According to ωB97M-V/SMD//B3LYP-D4 with no outer waters, aqueous [Cu(C6H4O2)(H2O)2] (distorted tetrahedral, doublet, ligand bound by 2 phenolic O; ligand, in any protonation state: catecholate) (remark: a ligand is largely a radical, so the oxidation state is only formal) has a lowest Wiberg bond order from Cu to the ligand's phenolic O of 0.13, a highest Wiberg bond order from Cu to the ligand's phenolic O of 0.14, a lowest Cu–OH2 Wiberg bond index of 0.10 and a highest Wiberg bond index (WBI) between Cu and a coordinated water molecule of 0.11.
According to ωB97M-V/SMD//B3LYP-D4 with no outer waters, aqueous [Cu(C6H4O2)(OH)(H2O)]⁻ (square planar, doublet, ligand bound by 2 phenolic O; ligand, in any protonation state: catecholate) has a lowest Wiberg bond order from Cu to the ligand's phenolic O of 0.24, a highest Wiberg bond order from Cu to the ligand's phenolic O of 0.27, a Wiberg index W_Cu–OH of 0.29 and a Wiberg index of the copper–water bond of 0.14.